DFT results

At the HSE06 level, La on Hf's site next to interstitial H in HfZrO4 (space group Pc) (polar orthorhombic phase, Hf and Zr in alternate (001) planes, charge -1, spin 1/2, about C1 symmetry, nucleus: Zr with 7 O at 2.03 to 2.30 Å, 3.53 Å from the atom with the most spin) (remark: hardly checked against measurements for such a metal; this charge is never the stable one; much of the isotropic part may be the PAW potential's error; the isotropic part is numerically unsure by about 3 MHz; the orbital term is left out, and may be large; the isotropic part lacks core polarization) shows a smallest-magnitude principal value of the ⁹¹Zr hyperfine tensor of -10.4 MHz, a ⁹¹Zr principal hyperfine coupling constant of intermediate magnitude of -11.5 MHz and a zirconium-91 principal hyperfine coupling (largest in magnitude) of -13.0 MHz.

At the HSE06 level, the niobium-strontium pair (Nb_Zr–Sr_Zr) in monoclinic ZrO₂ (space group P2₁/c) (charge 0, spin 1/2, about C1 symmetry, nucleus: Zr with 7 O at 2.04 to 2.32 Å, 3.91 Å from the atom with the most spin) (remark: this charge is never the stable one; the isotropic part is numerically unsure by about 3 MHz; the isotropic part lacks core polarization) shows a smallest-magnitude principal value of the ⁹¹Zr hyperfine tensor of -3.72 MHz, a ⁹¹Zr principal hyperfine coupling constant of intermediate magnitude of -3.80 MHz and a zirconium-91 principal hyperfine coupling (largest in magnitude) of -14.2 MHz.